Computed values

r²SCAN predicts that an O atom (bonded to 2 In and 1 Ga; 3.67 Å from the defect) at an O vacancy holding one H (charge +1; as H on metal; the missing O was bonded to 2 Ga and 1 Zn; nearest metals Ga at 1.7 Å, Zn at 1.8 Å, Ga at 2.8 Å, Zn at 3.4 Å and Ga at 3.7 Å) in low-density amorphous InGaZnO4 (5.24 g/cm³) (remark: not checked against measurements; a learned potential made the glass; the structure isn't a minimum in HSE06; includes a lasting rearrangement of the glass; without the cell's charged background, about 0.2 eV higher per unit of positive charge; with the core hole its sign may differ) has an initial-state O 1s binding-energy shift (relative to its element's mean in the defect-free film) of 0.29 eV and an initial-state O 1s binding-energy shift (relative to the same atom without the defect) of -0.01 eV.

r²SCAN predicts that an O atom (bonded to 4 In; 2.76 Å from the defect) at an O vacancy holding one H (charge +1; as H on metal; the missing O was bonded to 3 In; nearest metals In at 2.0 Å, In at 2.2 Å, In at 2.5 Å, In at 3.2 Å and In at 3.7 Å) in In2O3 in the amorphous phase (remark: not checked against measurements; a learned potential made the glass; without the cell's charged background, about 0.2 eV higher per unit of positive charge; with the core hole its sign may differ) has an initial-state O 1s binding-energy shift (relative to its element's mean in the defect-free film) of 0.19 eV and an initial-state O 1s binding-energy shift (relative to the same atom without the defect) of 0.14 eV.